Compound	Space group	Theory	Heat of formation [eV/atom]
LuRh₂PtB	#123	SCAN	-1.0
Ta6PtSn	Pm-3	PBEsol	-0.2